Computed values

compound & space group & theory & result \\
\hline
Co2TiSi & Fm-3m, cubic & r2SCAN & ⟨V_Bader⟩(Co) 12.3 Å^3; ⟨V_Bader⟩(Ti) 8.7 Å^3; ⟨V_Bader⟩(Si) 13.4 Å^3 \\
Mn3Fe9Co & P1 & r2SCAN & ⟨V_Bader⟩(Mn) 12.1 Å^3; ⟨V_Bader⟩(Fe) 12.0 Å^3; ⟨V_Bader⟩(Co) 11.9 Å^3 \\